Crystal, System, Theory, "r(Cl-Al) at the TS, bond formed [angstrom]", "r(Al-F) at the TS, bond formed [angstrom]", "r(Al-Cl) at the TS, bond broken [angstrom]", "r(F-Al) at the TS, bond broken [angstrom]", Lower limit of the imaginary vibrational frequency at the transition state [cm⁻¹]
"fluorinated α-Al2O3(0001), with 15.3 F per nm²", "ligand transfer F* + AlCl(CH3)2 → Cl* + AlF(CH3)2, which hands Cl to a top Al atom (originally bonded to 3 O and 3 F), 1.37 nm² cell", r²SCAN+rVV10, 2.21, 1.99, 2.38, 1.74, 61